Computed values

According to PET-OMAD-S (machine-learned potential), sodium zinc aluminum selenide (NaZn₂AlSe₄) (#40) has a highest phonon frequency at q = 0 for the cell used in the calculation of 399.3 cm⁻¹ and an energy relative to the ordered I-42m structure of 54.09 meV per atom. According to MACE-MPA-0 (machine-learned potential), BaPrAlO4 (Cmcm) has a highest phonon frequency at q = 0 for the cell used in the calculation of 680.0 cm⁻¹ and an energy relative to the ordered I4mm structure of 25.42 meV per atom. According to PET-OMat-S (machine-learned potential), CeAu₄ZnGa intermetallic (#131) has a highest phonon frequency at q = 0 for the cell used in the calculation of 190.3 cm⁻¹ and an energy relative to the ordered I-4m2 structure of -1.825 meV per atom. According to rigid-ion Morse (force field), magnesium titanium oxide (MgTiO₃) (#155) (R32 ordering, 12% unlike pairs) has a highest phonon frequency at q = 0 for the cell used in the calculation of 808.8 cm⁻¹ and an energy measured from that of the R-3 ordering with an unlike-pair fraction of 25% of 169.5 meV per atom. At the rigid-ion Morse (force field) level, barium strontium zirconium oxide (BaSrZr₂O₆) (#51) (Pmma ordering, 67% unlike pairs) shows a highest phonon frequency at q = 0 for the cell used in the calculation of 950.3 cm⁻¹ and an energy relative to the ordered Imm2 structure of -0.764 meV per atom. At the PET-MAD-S 1.6 (machine-learned potential) level, Hf2IrPtCu2Al2 (Fmm2) shows a highest phonon frequency at q = 0 for the cell used in the calculation of 325.5 cm⁻¹ and an energy relative to the ordered P-4m2 structure of 77.32 meV per atom. At the DFT-PBEsol level, NaCuIn2Se4 (Ama2) shows a highest phonon frequency at q = 0 for the cell used in the calculation of 253.6 cm⁻¹ and an energy relative to the ordered I-42m structure of 51.99 meV per atom. According to MACE-MPA-0 (machine-learned potential), barium strontium gold oxide (Ba₃SrAu₂O) (#65) has a highest phonon frequency at q = 0 for the cell used in the calculation of 313.2 cm⁻¹ and an energy relative to the ordered Immm structure of 59.21 meV per atom.